Calculated properties

Q: What does r2SCAN+rVV10 give for MnPdBi in F-43m?
A: The energy of formation is -0.28 eV/atom.

Q: What does r²SCAN give for ReO(PO4) in C2/c?
A: The shear modulus is 66 GPa and the Young's modulus is 159 GPa.

Q: What does r2SCAN+rVV10 give for NaTlS3 (sodium thallium sulfide) in #36 (without spin polarization)?
A: The shear modulus is 12 GPa and the Young's modulus is 31 GPa.

Task: estimate the LDA result for intermetallic Lu2ScAu2 in #127.
Answer: net moment 0.00 μB/atom